Calculated properties

According to r2SCAN+U, MnP3O9 (Cc) has a site moments (Mn) of 3.35 μB.
At the r2SCAN+U level, Ag1 F4 Mn1 (P2$_1$/c) shows a site moments (Mn) of 3.32 μB.
At the r²SCAN level, Ag1 In1 La2 (Fm$\bar{3}$m) shows a site moments (La) of 0.08 μB.
According to r²SCAN, Cr2 Mn1 V3 (P4/mmm) has a site moments (Cr) of 1.73 μB and a site moments (Mn) of 2.18 μB.
According to r2SCAN+rVV10, As2 Eu2 O1 Sr2 (I4/mmm) has a site moments (Eu) of 6.60 μB, a site moments (As) of -0.06 μB and a site moments (O) of -0.08 μB.
According to r2SCAN+rVV10, Tl3RuBr6 (P21/c) has a site moments (Ru) of 0.75 μB.
At the r2SCAN+rVV10 level, Br6 Na2 Np1 (P4$_2$/mnm) shows a site moments (Np) of 2.96 μB.
At the r²SCAN level, Bi2ZnRhO6 (R3) shows a site moments (Rh) of 0.37 μB.
At the r²SCAN level, La6Fe (Pnma) shows a site moments (Fe) of 1.35 μB.
At the r2SCAN+U level, Fr$_3$VCl$_6$·4H$_2$O (Immm) shows a site moments (V) of 1.54 μB.
According to r2SCAN+rVV10, C10H18CuN4O14P4 (P-1) has a site moments (Cu) of 0.71 μB.
At the r2SCAN+rVV10 level, Ba6IrBi2 (P21/c) shows a site moments (Ir) of -0.04 μB.
At the r2SCAN+rVV10 level, C$_{11}$H$_{12}$Cl$_4$CuN$_2$ (C2/c) shows a site moments (Cu) of 0.58 μB.
At the r²SCAN level, MgNi4Rh (F-43m) shows a site moments (Mg) of -0.03 μB, a site moments (Ni) of 0.70 μB and a site moments (Rh) of 0.71 μB.
At the r2SCAN+U+rVV10 level, Cl6 Cs1 Fe1 Y1 (C2) shows a site moments (Fe) of 3.63 μB.
According to r2SCAN+U, Br3 Ce1 K1 (C2/m) has a site moments (Ce) of 1.40 μB.
According to r²SCAN, Nb2 Sn1 Ti1 (P4$_2$/mmc) has a site moments (Ti) of 0.72 μB and a site moments (Nb) of 0.07 μB.
At the r²SCAN level, B1 Co1 La1 Rh2 (P4/mmm) shows a site moments (La) of -0.07 μB, a site moments (Co) of 1.19 μB and a site moments (B) of -0.06 μB.
According to r²SCAN, Co3Ir (P63/mmc) has a site moments (Co) of 2.02 μB and a site moments (Ir) of 0.82 μB.
At the r²SCAN level, Ce2 Se5 Zr1 (Pnma) shows a site moments (Ce) of 1.00 μB.
According to r²SCAN, Fe2IrPd2Pt2 (C2/m) has a site moments (Fe) of 3.43 μB, a site moments (Ir) of 0.72 μB, a site moments (Pd) of 0.30 μB and a site moments (Pt) of 0.36 μB.
At the r²SCAN level, Cr1 P1 Pt5 (P4/mmm) shows a site moments (Cr) of 3.32 μB.
According to r²SCAN, Fe2 Mn1 Pt9 (P4/mmm) has a site moments (Mn) of 4.10 μB and a site moments (Fe) of 3.57 μB.
According to r²SCAN, Ir1 Ni2 (I4/mmm) has a site moments (Ni) of 0.87 μB and a site moments (Ir) of 0.66 μB.